Simulation summary

crystal; space group; system; method; remark; surface energy σ [J/m2]
CsCu4S3 (103); P4/mmm; -; DFT (r2SCAN); perhaps lowered by a distortion; 0.29
AlCTa2 (0001); P6_3/mmc; -; DFT (LDA); -; 2.67
Al2Se3; Cc; (201) surface; DFT (r2SCAN); -; 0.41
Al3Cr4Mg4S16Zn (111); P2/m; -; DFT (r2SCAN); -; 0.70